Relaxed structures from a DFT study of Cu substituting for Mo at the coincidence interface of tetragonal MoSi2(110) with N-terminated TiN(111)

They can include metastable forms and reference structures, such as a clean host or a free molecule. Learned potentials proposed many of the starting structures, and made any amorphous part.

A slab (CuMo25N36Si52Ti27), relaxed in r2SCAN with the first 30 atoms held:
141
Lattice="9.0347 0 0 4.4959 7.8367 0 0 0 35.65" pbc="T T F"
Ti 1.481 0.875 12.351
Ti 4.508 0.895 12.445
Ti 7.517 0.874 12.396
Ti 2.994 3.488 12.399
Ti 5.972 3.499 12.375
Ti 9.009 3.476 12.351
Ti 4.486 6.066 12.375
Ti 10.533 6.091 12.445
Ti 7.482 6.087 12.453
N 2.892 0.066 13.424
N 4.514 2.606 13.414
N 9.011 5.101 13.424
N 6.029 5.245 13.409
N 12.02 5.245 13.414
N 6.098 0.053 13.511
N 10.524 2.616 13.512
N 0.005 0.003 13.567
N 7.52 2.629 13.567
Mo 9.047 1.76 15.047
Si 2.433 0.372 15.161
Si 6.674 0.386 15.235
Si 2.192 3.023 15.203
Si 6.799 3.035 15.232
Si 9.047 4.551 15.161
Si 4.495 7.013 15.232
Mo 4.515 1.828 15.449
Mo 11.346 5.633 15.449
Mo 6.718 5.645 15.455
Si 4.536 4.381 15.595
Si 8.975 6.952 15.67
N 2.998 0.001 6.501
N 6.01 0.002 6.505
N 9.02 0.001 6.502
N 4.497 2.613 6.504
N 7.507 2.613 6.502
N 10.519 2.613 6.5
N 5.995 5.226 6.502
N 9.007 5.226 6.501
N 12.018 5.227 6.504
Ti 2.991 1.741 7.241
Ti 6 1.741 7.247
Ti 9.014 1.741 7.234
Ti 4.49 4.354 7.247
Ti 7.501 4.354 7.242
Ti 10.512 4.355 7.241
Ti 5.989 6.966 7.242
Ti 9 6.966 7.247
Ti 12.01 6.965 7.247
N 1.497 0.873 8.787
N 4.506 0.868 8.789
N 7.514 0.873 8.792
N 2.989 3.485 8.782
N 6.004 3.486 8.78
N 9.016 3.49 8.787
N 4.491 6.099 8.78
N 7.51 6.103 8.783
N 10.509 6.103 8.789
Ti 3.012 0.008 9.9
Ti 6.017 0.006 9.92
Ti 9.022 0 9.893
Ti 4.508 2.617 9.909
Ti 7.507 2.615 9.893
Ti 10.533 2.622 9.878
Ti 6.01 5.234 9.899
Ti 9.019 5.235 9.899
Ti 12.027 5.234 9.909
N 2.994 1.747 11.124
N 6.013 1.745 11.138
N 9.014 1.741 11.128
N 7.511 4.358 11.121
N 10.519 4.354 11.124
N 5.997 6.973 11.121
N 12.019 6.974 11.138
N 4.494 4.357 11.151
N 9.01 6.972 11.154
Si 10.125 2.384 17.5
Si 3.378 1.129 17.615
Si 7.934 1.116 17.56
Si 5.643 2.396 17.616
Mo 7.9 3.698 17.589
Si 10.173 4.994 17.614
Si 12.399 6.327 17.616
Mo 5.617 7.638 17.59
Mo 3.365 3.702 17.666
Si 5.655 5.028 17.669
Si 7.862 6.307 17.709
Mo 10.165 7.641 17.659
Si 2.24 0.444 19.868
Si 6.777 0.445 19.895
Mo 4.518 1.746 19.891
Mo 9.034 1.752 19.869
Si 2.255 3.06 19.88
Si 6.792 3.063 19.858
Si 9.015 4.348 19.871
Si 4.484 4.35 19.888
Mo 6.761 5.669 19.893
Mo 11.276 5.674 19.888
Si 4.515 6.991 19.857
Si 9.038 6.987 19.896
Si 3.397 1.103 22.134
Si 7.923 1.11 22.138
Si 5.636 2.404 22.138
Si 10.147 2.398 22.142
Mo 3.373 3.715 22.147
Mo 7.897 3.714 22.141
Si 10.161 5.022 22.148
Si 12.399 6.314 22.133
Mo 5.628 7.625 22.14
Mo 10.152 7.625 22.147
Si 5.642 5.02 22.166
Si 7.879 6.314 22.155
Si 2.261 0.437 24.389
Si 6.78 0.451 24.389
Mo 9.036 1.749 24.407
Mo 4.516 1.76 24.367
Si 2.255 3.051 24.427
Si 6.78 3.061 24.429
Si 8.994 4.34 24.418
Si 4.495 4.363 24.43
Mo 6.76 5.661 24.428
Mo 11.281 5.659 24.422
Si 4.506 6.972 24.404
Si 9.021 6.984 24.414
Si 3.419 1.135 26.612
Si 5.594 2.396 26.641
Mo 3.37 3.672 26.623
Si 10.081 5.112 26.554
Mo 5.627 7.609 26.551
Mo 10.136 7.685 26.57
Si 7.887 1.141 26.659
Mo 7.908 3.718 26.67
Si 5.648 4.913 26.719
Si 12.387 6.446 26.702
Si 10.225 2.292 26.757
Si 7.85 6.464 26.776
Cu 9.433 1.009 28.636
Mo 10.144 3.893 28.607
Si 3.393 5.085 28.684
Si 5.618 6.315 28.747
Si 10.121 6.344 28.673
Si 7.843 5.13 28.769

A slab (CuMo25N36Si52Ti27), relaxed in r2SCAN with the first 30 atoms held:
141
Lattice="9.0347 0 0 4.4959 7.8367 0 0 0 35.65" pbc="T T F"
Ti 1.481 0.875 12.351
Ti 4.508 0.895 12.445
Ti 7.517 0.874 12.396
Ti 2.994 3.488 12.399
Ti 5.972 3.499 12.375
Ti 9.009 3.476 12.351
Ti 4.486 6.066 12.375
Ti 10.533 6.091 12.445
Ti 7.482 6.087 12.453
N 2.892 0.066 13.424
N 4.514 2.606 13.414
N 9.011 5.101 13.424
N 6.029 5.245 13.409
N 12.02 5.245 13.414
N 6.098 0.053 13.511
N 10.524 2.616 13.512
N 0.005 0.003 13.567
N 7.52 2.629 13.567
Mo 9.047 1.76 15.047
Si 2.433 0.372 15.161
Si 6.674 0.386 15.235
Si 2.192 3.023 15.203
Si 6.799 3.035 15.232
Si 9.047 4.551 15.161
Si 4.495 7.013 15.232
Mo 4.515 1.828 15.449
Mo 11.346 5.633 15.449
Mo 6.718 5.645 15.455
Si 4.536 4.381 15.595
Si 8.975 6.952 15.67
N 2.998 0.001 6.501
N 6.01 0.002 6.505
N 9.02 0.001 6.502
N 4.497 2.613 6.504
N 7.507 2.613 6.502
N 10.519 2.613 6.5
N 5.995 5.226 6.502
N 9.007 5.226 6.501
N 12.018 5.227 6.504
Ti 2.991 1.741 7.242
Ti 6 1.741 7.247
Ti 9.014 1.741 7.234
Ti 4.49 4.354 7.247
Ti 7.501 4.354 7.242
Ti 10.512 4.355 7.242
Ti 5.989 6.966 7.242
Ti 9 6.966 7.247
Ti 12.01 6.965 7.247
N 1.497 0.873 8.787
N 4.506 0.868 8.789
N 7.514 0.873 8.792
N 2.989 3.485 8.782
N 6.004 3.486 8.78
N 9.016 3.49 8.787
N 4.491 6.099 8.78
N 7.51 6.103 8.783
N 10.509 6.103 8.789
Ti 3.012 0.008 9.9
Ti 6.017 0.006 9.921
Ti 9.022 0 9.893
Ti 4.508 2.617 9.909
Ti 7.507 2.615 9.893
Ti 10.533 2.622 9.878
Ti 6.01 5.234 9.899
Ti 9.019 5.235 9.899
Ti 12.027 5.234 9.909
N 2.994 1.748 11.124
N 6.013 1.745 11.138
N 9.014 1.741 11.129
N 7.511 4.358 11.121
N 10.519 4.354 11.124
N 5.997 6.973 11.121
N 12.019 6.974 11.138
N 4.494 4.357 11.15
N 9.01 6.972 11.154
Si 10.126 2.385 17.501
Si 3.378 1.129 17.615
Si 7.934 1.116 17.559
Si 5.642 2.396 17.616
Mo 7.9 3.699 17.587
Si 10.174 4.995 17.615
Si 12.4 6.328 17.617
Mo 5.619 7.638 17.588
Mo 3.365 3.702 17.665
Si 5.654 5.028 17.669
Si 7.863 6.307 17.709
Mo 10.166 7.642 17.656
Si 2.241 0.445 19.87
Si 6.777 0.445 19.893
Mo 4.518 1.746 19.886
Mo 9.034 1.753 19.865
Si 2.257 3.06 19.883
Si 6.791 3.063 19.857
Si 4.482 4.349 19.889
Si 9.015 4.348 19.871
Mo 6.76 5.669 19.89
Mo 11.276 5.676 19.886
Si 4.516 6.992 19.859
Si 9.039 6.989 19.897
Si 3.397 1.108 22.144
Si 7.923 1.11 22.132
Si 5.633 2.403 22.137
Si 10.15 2.399 22.148
Mo 3.377 3.71 22.142
Mo 7.897 3.712 22.134
Si 10.166 5.02 22.146
Si 7.876 6.316 22.149
Si 12.401 6.313 22.134
Mo 5.629 7.629 22.137
Mo 10.151 7.628 22.143
Si 5.641 5.021 22.161
Si 2.256 0.438 24.423
Si 6.787 0.451 24.39
Mo 4.518 1.76 24.384
Mo 9.033 1.758 24.39
Si 6.773 3.066 24.415
Si 4.493 4.357 24.43
Si 8.987 4.357 24.411
Mo 6.751 5.676 24.4
Mo 11.279 5.661 24.406
Si 4.506 6.983 24.405
Si 9.034 6.984 24.4
Si 2.252 3.053 24.465
Si 3.519 1.073 26.639
Mo 7.843 3.759 26.617
Si 10.149 5.026 26.58
Mo 5.626 7.619 26.607
Mo 10.181 7.624 26.574
Si 7.9 1.113 26.661
Si 10.039 2.336 26.741
Si 5.634 2.405 26.657
Mo 3.397 3.695 26.698
Si 5.617 5.019 26.695
Si 12.422 6.337 26.659
Si 7.908 6.362 26.725
Cu 2.312 1.556 28.555
Si 10.095 6.25 28.635
Mo 9.934 3.829 28.699
Si 7.776 5.07 28.822
Si 6.608 7.054 28.771
Si 3.235 3.709 29.155

A slab (CuMo25N36Si52Ti27, net moment 0.9 μB), relaxed in r2SCAN with the first 30 atoms held:
141
Lattice="9.0347 0 0 4.4959 7.8367 0 0 0 35.65" pbc="T T F"
Ti 1.481 0.875 12.351
Ti 4.508 0.895 12.445
Ti 7.517 0.874 12.396
Ti 2.994 3.488 12.399
Ti 5.972 3.499 12.375
Ti 9.009 3.476 12.351
Ti 4.486 6.066 12.375
Ti 10.533 6.091 12.445
Ti 7.482 6.087 12.453
N 2.892 0.066 13.424
N 4.514 2.606 13.414
N 9.011 5.101 13.424
N 6.029 5.245 13.409
N 12.02 5.245 13.414
N 6.098 0.053 13.511
N 10.524 2.616 13.512
N 0.005 0.003 13.567
N 7.52 2.629 13.567
Mo 9.047 1.76 15.047
Si 2.433 0.372 15.161
Si 6.674 0.386 15.235
Si 2.192 3.023 15.203
Si 6.799 3.035 15.232
Si 9.047 4.551 15.161
Si 4.495 7.013 15.232
Mo 4.515 1.828 15.449
Mo 11.346 5.633 15.449
Mo 6.718 5.645 15.455
Si 4.536 4.381 15.595
Si 8.975 6.952 15.67
N 2.998 0.001 6.501
N 6.01 0.002 6.505
N 9.02 0.001 6.502
N 4.497 2.613 6.504
N 7.507 2.613 6.502
N 10.519 2.613 6.5
N 5.995 5.226 6.502
N 9.007 5.226 6.501
N 12.018 5.227 6.504
Ti 2.991 1.741 7.242
Ti 6 1.741 7.247
Ti 9.014 1.741 7.234
Ti 4.49 4.354 7.247
Ti 7.501 4.354 7.242
Ti 10.512 4.355 7.242
Ti 5.989 6.966 7.242
Ti 9 6.966 7.247
Ti 12.01 6.965 7.247
N 1.497 0.873 8.787
N 4.506 0.868 8.789
N 7.514 0.873 8.792
N 2.989 3.485 8.782
N 6.004 3.486 8.78
N 9.016 3.49 8.787
N 4.491 6.099 8.78
N 7.51 6.104 8.783
N 10.509 6.103 8.789
Ti 3.012 0.008 9.9
Ti 6.017 0.006 9.921
Ti 9.022 0 9.893
Ti 4.508 2.617 9.909
Ti 7.507 2.615 9.893
Ti 10.534 2.622 9.878
Ti 6.01 5.234 9.899
Ti 9.019 5.235 9.9
Ti 12.027 5.234 9.909
N 2.994 1.748 11.124
N 6.013 1.745 11.139
N 9.014 1.741 11.129
N 7.511 4.358 11.121
N 10.519 4.354 11.124
N 5.997 6.973 11.121
N 12.019 6.974 11.139
N 4.494 4.357 11.151
N 9.01 6.972 11.154
Si 10.125 2.385 17.5
Si 3.378 1.128 17.615
Si 7.935 1.116 17.559
Si 5.642 2.395 17.616
Mo 7.9 3.698 17.588
Si 10.174 4.994 17.614
Si 12.401 6.328 17.616
Mo 5.618 7.639 17.589
Mo 3.365 3.702 17.666
Si 5.654 5.028 17.669
Si 7.862 6.307 17.709
Mo 10.166 7.641 17.658
Si 2.241 0.446 19.87
Si 6.777 0.446 19.892
Mo 4.516 1.745 19.888
Mo 9.034 1.754 19.868
Si 2.257 3.059 19.884
Si 6.789 3.062 19.854
Si 4.481 4.348 19.889
Si 9.014 4.348 19.867
Mo 6.76 5.668 19.891
Mo 11.277 5.676 19.887
Si 4.518 6.994 19.86
Si 9.038 6.988 19.898
Si 7.925 1.111 22.138
Si 5.628 2.399 22.139
Mo 3.38 3.706 22.146
Mo 7.892 3.713 22.134
Si 10.169 5.021 22.133
Si 12.404 6.317 22.131
Mo 5.632 7.629 22.139
Mo 10.148 7.633 22.143
Si 3.394 1.107 22.154
Si 10.154 2.397 22.151
Si 5.635 5.019 22.156
Si 7.872 6.319 22.153
Si 6.785 0.447 24.407
Mo 4.51 1.753 24.411
Mo 9.042 1.761 24.396
Si 6.755 3.057 24.395
Si 8.99 4.345 24.362
Mo 6.756 5.669 24.412
Mo 11.289 5.675 24.376
Si 4.523 6.99 24.391
Si 9.038 6.987 24.39
Si 2.251 0.448 24.461
Si 2.263 3.063 24.485
Si 4.492 4.359 24.451
Si 10.085 5.033 26.489
Mo 7.841 3.719 26.578
Si 7.917 6.327 26.639
Si 12.47 6.33 26.594
Mo 5.628 7.622 26.63
Mo 10.211 7.582 26.578
Si 3.565 1.045 26.729
Si 7.898 1.101 26.655
Si 5.641 2.385 26.666
Mo 3.33 3.784 26.699
Si 9.985 2.342 26.826
Si 5.612 5.027 26.774
Cu 9.783 3.92 28.591
Si 10.945 6.026 28.565
Mo 2.431 1.781 28.667
Si 7.657 4.951 28.704
Si 6.911 7.136 28.734
Si 3.014 4.115 29.326

A slab (CuMo25N36Si52Ti27, net moment 0.8 μB), relaxed in r2SCAN with the first 30 atoms held:
141
Lattice="9.0347 0 0 4.4959 7.8367 0 0 0 35.65" pbc="T T F"
Ti 1.481 0.875 12.351
Ti 4.508 0.895 12.445
Ti 7.517 0.874 12.396
Ti 2.994 3.488 12.399
Ti 5.972 3.499 12.375
Ti 9.009 3.476 12.351
Ti 4.486 6.066 12.375
Ti 10.533 6.091 12.445
Ti 7.482 6.087 12.453
N 2.892 0.066 13.424
N 4.514 2.606 13.414
N 9.011 5.101 13.424
N 6.029 5.245 13.409
N 12.02 5.245 13.414
N 6.098 0.053 13.511
N 10.524 2.616 13.512
N 0.005 0.003 13.567
N 7.52 2.629 13.567
Mo 9.047 1.76 15.047
Si 2.433 0.372 15.161
Si 6.674 0.386 15.235
Si 2.192 3.023 15.203
Si 6.799 3.035 15.232
Si 9.047 4.551 15.161
Si 4.495 7.013 15.232
Mo 4.515 1.828 15.449
Mo 11.346 5.633 15.449
Mo 6.718 5.645 15.455
Si 4.536 4.381 15.595
Si 8.975 6.952 15.67
Cu 7.509 0.87 5.495
N 9.005 0.012 6.449
N 7.509 2.594 6.449
N 2.998 0.002 6.49
N 6.024 0.01 6.451
N 4.5 2.611 6.511
N 10.518 2.612 6.507
N 5.997 5.227 6.491
N 9.007 5.226 6.49
N 12.018 5.23 6.511
Ti 7.502 4.351 7.239
Ti 5.986 6.968 7.239
Ti 9.002 6.968 7.243
Ti 2.993 1.735 7.266
Ti 5.957 1.767 7.331
Ti 9.059 1.767 7.318
Ti 4.497 4.358 7.27
Ti 10.508 4.359 7.266
Ti 12.011 6.914 7.331
N 1.493 0.873 8.765
N 4.51 0.868 8.765
N 7.513 0.872 8.794
N 2.99 3.486 8.776
N 6.005 3.483 8.756
N 9.014 3.486 8.765
N 4.488 6.102 8.756
N 7.511 6.104 8.758
N 10.511 6.106 8.765
Ti 3.011 0.003 9.905
Ti 6.019 0.007 9.941
Ti 9.019 0.004 9.918
Ti 4.5 2.623 9.926
Ti 7.509 2.61 9.918
Ti 10.535 2.623 9.903
Ti 6.009 5.234 9.904
Ti 9.015 5.237 9.905
Ti 12.028 5.225 9.926
N 2.995 1.745 11.126
N 6.011 1.744 11.143
N 9.014 1.742 11.133
N 7.511 4.361 11.119
N 10.517 4.356 11.126
N 6 6.971 11.12
N 12.018 6.972 11.143
N 4.495 4.357 11.153
N 9.007 6.97 11.15
Si 10.124 2.384 17.497
Si 3.378 1.129 17.614
Si 7.934 1.116 17.556
Si 5.641 2.395 17.615
Mo 7.9 3.698 17.593
Si 10.173 4.994 17.613
Si 12.399 6.329 17.615
Mo 5.618 7.639 17.592
Mo 3.365 3.703 17.668
Si 5.655 5.029 17.667
Si 7.862 6.307 17.708
Mo 10.165 7.641 17.663
Si 2.24 0.445 19.868
Si 6.774 0.445 19.89
Mo 4.516 1.747 19.896
Mo 9.032 1.752 19.871
Si 2.255 3.059 19.878
Si 6.789 3.062 19.856
Si 4.482 4.349 19.88
Si 9.012 4.346 19.87
Mo 6.761 5.668 19.894
Mo 11.276 5.675 19.893
Si 4.517 6.993 19.86
Si 9.038 6.989 19.899
Si 3.397 1.107 22.149
Si 7.914 1.105 22.125
Si 5.631 2.401 22.148
Si 10.147 2.391 22.139
Mo 3.377 3.711 22.146
Mo 7.894 3.71 22.145
Si 5.638 5.016 22.142
Si 10.166 5.025 22.137
Si 12.401 6.322 22.136
Mo 5.631 7.626 22.146
Si 7.878 6.318 22.15
Mo 10.148 7.634 22.155
Si 2.255 0.431 24.449
Si 6.775 0.449 24.449
Mo 9.026 1.73 24.391
Mo 4.512 1.758 24.417
Si 6.771 3.045 24.441
Si 2.288 3.082 24.404
Si 8.999 4.339 24.379
Si 4.491 4.357 24.426
Mo 6.756 5.649 24.407
Mo 11.288 5.682 24.396
Si 4.518 6.976 24.401
Si 9.047 7.01 24.397
Si 10.1 2.469 26.478
Si 10.116 5.089 26.543
Si 7.938 6.23 26.521
Mo 3.312 3.747 26.64
Mo 7.93 3.731 26.63
Mo 5.677 7.612 26.645
Mo 10.127 7.605 26.646
Si 3.528 1.258 26.732
Si 5.593 4.989 26.702
Si 12.468 6.343 26.668
Si 7.946 1.091 26.757
Si 5.664 2.418 26.767
Mo 1.82 1.506 28.497
Si 8.066 7.478 28.513
Si 10.149 3.859 28.577
Si 6.992 5.332 28.634
Si 11.12 6.003 28.622

A slab (Mo26N36Si52Ti27, net moment 0.6 μB), relaxed in r2SCAN with the first 30 atoms held:
141
Lattice="9.0347 0 0 4.4959 7.8367 0 0 0 35.65" pbc="T T F"
Ti 1.481 0.875 12.351
Ti 4.508 0.895 12.445
Ti 7.517 0.874 12.396
Ti 2.994 3.488 12.399
Ti 5.972 3.499 12.375
Ti 9.009 3.476 12.351
Ti 4.486 6.066 12.375
Ti 10.533 6.091 12.445
Ti 7.482 6.087 12.453
N 2.892 0.066 13.424
N 4.514 2.606 13.414
N 9.011 5.101 13.424
N 6.029 5.245 13.409
N 12.02 5.245 13.414
N 6.098 0.053 13.511
N 10.524 2.616 13.512
N 0.005 0.003 13.567
N 7.52 2.629 13.567
Mo 9.047 1.76 15.047
Si 2.433 0.372 15.161
Si 6.674 0.386 15.235
Si 2.192 3.023 15.203
Si 6.799 3.035 15.232
Si 9.047 4.551 15.161
Si 4.495 7.013 15.232
Mo 4.515 1.828 15.449
Mo 11.346 5.633 15.449
Mo 6.718 5.645 15.455
Si 4.536 4.381 15.595
Si 8.975 6.952 15.67
N 2.998 0.001 6.501
N 6.01 0.002 6.505
N 9.02 0.001 6.502
N 4.497 2.613 6.504
N 7.507 2.613 6.502
N 10.519 2.613 6.5
N 5.995 5.226 6.502
N 9.007 5.226 6.501
N 12.018 5.227 6.504
Ti 2.991 1.741 7.241
Ti 6 1.741 7.247
Ti 9.014 1.741 7.234
Ti 4.49 4.354 7.247
Ti 7.501 4.354 7.242
Ti 10.512 4.355 7.241
Ti 5.989 6.966 7.242
Ti 9 6.966 7.247
Ti 12.01 6.965 7.247
N 1.497 0.873 8.787
N 4.506 0.868 8.789
N 7.514 0.873 8.792
N 2.989 3.485 8.782
N 6.004 3.486 8.78
N 9.016 3.49 8.787
N 4.491 6.099 8.78
N 7.51 6.103 8.783
N 10.509 6.103 8.788
Ti 3.012 0.008 9.9
Ti 6.017 0.006 9.92
Ti 9.022 0 9.893
Ti 4.508 2.617 9.909
Ti 7.507 2.615 9.893
Ti 10.534 2.622 9.878
Ti 6.01 5.234 9.899
Ti 9.019 5.235 9.9
Ti 12.027 5.234 9.909
N 2.994 1.748 11.124
N 6.013 1.745 11.138
N 9.014 1.741 11.128
N 7.512 4.358 11.121
N 10.519 4.354 11.124
N 5.997 6.973 11.121
N 12.019 6.974 11.138
N 4.494 4.357 11.151
N 9.01 6.972 11.154
Si 10.124 2.385 17.5
Si 3.377 1.128 17.614
Si 7.934 1.116 17.56
Si 5.642 2.396 17.616
Mo 7.901 3.698 17.589
Si 10.174 4.995 17.614
Si 12.401 6.329 17.616
Mo 5.617 7.639 17.589
Mo 3.365 3.703 17.666
Si 5.654 5.029 17.669
Si 7.862 6.308 17.71
Mo 10.165 7.641 17.66
Si 2.24 0.444 19.87
Si 6.775 0.445 19.892
Mo 4.515 1.746 19.891
Mo 9.033 1.752 19.869
Si 2.256 3.06 19.882
Si 6.789 3.063 19.854
Si 9.014 4.348 19.867
Si 4.484 4.351 19.885
Mo 6.76 5.669 19.893
Mo 11.277 5.676 19.89
Si 4.517 6.993 19.864
Si 9.036 6.988 19.9
Si 3.392 1.103 22.148
Si 7.918 1.105 22.125
Si 5.626 2.4 22.137
Si 10.151 2.396 22.142
Mo 3.379 3.714 22.145
Mo 7.897 3.713 22.135
Si 10.17 5.028 22.134
Si 12.402 6.32 22.147
Mo 5.63 7.627 22.147
Mo 10.146 7.629 22.148
Si 5.641 5.021 22.161
Si 7.875 6.319 22.163
Si 9.022 4.368 24.349
Si 6.771 0.448 24.414
Mo 4.498 1.76 24.388
Mo 9.021 1.764 24.389
Si 6.749 3.048 24.371
Si 2.282 3.081 24.422
Mo 6.761 5.666 24.43
Mo 11.294 5.677 24.405
Si 4.522 6.991 24.413
Si 9.023 6.997 24.416
Si 2.255 0.446 24.466
Si 4.504 4.363 24.454
Si 5.612 2.421 26.641
Si 10.117 2.465 26.561
Mo 7.907 3.696 26.559
Si 10.128 5.072 26.611
Mo 10.165 7.614 26.573
Si 7.879 1.037 26.684
Mo 3.334 3.722 26.66
Si 7.932 6.276 26.711
Si 12.505 6.298 26.665
Mo 5.625 7.657 26.651
Si 3.566 1.093 26.792
Si 5.637 5.024 26.855
Mo 2.046 1.642 28.623
Mo 8.591 2.52 28.629
Si 11.113 6.25 28.606
Si 6.876 6.99 28.786
Si 10.632 4.013 28.875
Si 7.279 4.722 28.862
